Calculated properties

We ran DFT (r2SCAN) on Nb4Mn2FeBe6 (R-3m, rhombohedral) and found that its largest atomic moment is 3.21 μB, its magnetisation is 0.00 T, its size of the spin polarisation at Fermi level is 0.00 % and its lead of parallel spins over the best other order is -111.6 meV per magnetic atom.
When FeCoSi (Pnma, orthorhombic) is calculated with DFT (r2SCAN), the largest atomic moment is 2.61 μB, the magnetisation is 1.21 T, the size of the spin polarisation at Fermi level is 47 % and the lead of parallel spins over the best other order is 41.1 meV per magnetic atom.
When Cr4Tc2NiAl2B6 (Cmmm, orthorhombic) is calculated with DFT (r2SCAN), the largest atomic moment is 1.24 μB, the magnetisation is 0.00 T, the size of the spin polarisation at Fermi level is 0.00 % and the lead of parallel spins over the best other order is -27 meV per magnetic atom.
When Fe2Co2B (Pmmn, orthorhombic) is calculated with DFT (r2SCAN) (remark: the magnetic order is undecided), the largest atomic moment is 3.11 μB, the magnetisation is 1.78 T, the size of the spin polarisation at Fermi level is 14 % and the lead of parallel spins over the best other order is -3 meV per magnetic atom. Measurements on Fe2Co2B (amorphous) find a saturation magnetisation of 1.499 T.
We ran r²SCAN+rVV10 on Mn2ZrS4 (P4_122, tetragonal) and found that its largest atomic moment is 4.26 μB, its magnetisation is 0.00 T and its lead of parallel spins over the best other order is -103.1 meV per magnetic atom.
When MnFeIn2O6 (P31m, trigonal) is calculated with r²SCAN+U (remark: the magnetic order is undecided), the largest atomic moment is 3.91 μB, the magnetisation is 0.03 T and the lead of parallel spins over the best other order is -92.6 meV per magnetic atom.
When YCo3Ag3 (P2_1/m, monoclinic) is calculated with DFT (r2SCAN) (remark: the magnetic order is undecided), the largest atomic moment is 2.01 μB, the magnetisation is 0.56 T, the size of the spin polarisation at Fermi level is 36 % and the lead of parallel spins over the best other order is 0.0 meV per magnetic atom.
When Fe24AsS23 (P4mm) is calculated with DFT (r2SCAN), the largest atomic moment is 2.96 μB, the magnetisation is 0.00 T and the size of the spin polarisation at Fermi level is 0.00 %.
When CuV8O20 (P2/m, monoclinic) is calculated with DFT (r2SCAN) (remark: the magnetic order is undecided), the largest atomic moment is 0.12 μB, the magnetisation is 0.03 T and the size of the spin polarisation at Fermi level is 99 %.
When Al2VO4 (Pmmn, orthorhombic) is calculated with r²SCAN+U, the largest atomic moment is 2.12 μB, the magnetisation is 0.00 T and the lead of parallel spins over the best other order is -301 meV per magnetic atom.
When Ni2MnO2(BO3) (P21/m) is calculated with r²SCAN+U, the largest atomic moment is 3.27 μB, the magnetisation is 0.00 T and the lead of parallel spins over the best other order is -5 meV per magnetic atom.
When FePt (Imma, orthorhombic) is calculated with DFT (r2SCAN), the largest atomic moment is 3.30 μB, the magnetisation is 1.47 T, the size of the spin polarisation at Fermi level is 51 % and the lead of parallel spins over the best other order is 55 meV per magnetic atom. When FePt (CuAuI type, P4/mmm) is measured, the ordered moment is 2.8 μB (for Fe, 300 K, ordered, moment parallel to c, neutron diffraction). When FePt (P4/mmm) is measured, the saturation magnetisation is 1.43 T (298 K).